Computed values

Y-Sc-Pt compound YScPt₂ in No. 225, (110) face, 4.8 Å film | HSEsol (remark: doubtful) | average DOS within approximately ±0.2 eV of the Fermi level 0.565 states/eV per atom
tantalum molybdenum carbide (Ta₂Mo₂C₃) in No. 12, (010) face, 4.6 Å film | r²SCAN (remark: doubtful) | average DOS within approximately ±0.2 eV of the Fermi level 0.473 states/eV per atom
(100) CaPtSiGe₂ surface in No. 107, 17.4 Å film | WC | average DOS within approximately ±0.2 eV of the Fermi level 0.320 states/eV per atom
rubidium potassium platinum oxide (RbKPt₂O₄) in No. 38 | PBEsol | average DOS within approximately ±0.2 eV of the Fermi level 0.572 states/eV per atom | GH 13.12 GPa | E_VRH 34.63 GPa | Poisson's ratio (Hill) 0.320 | polycrystalline P-wave velocity 2.925 km/s | S-wave velocity of the polycrystalline material 1.506 km/s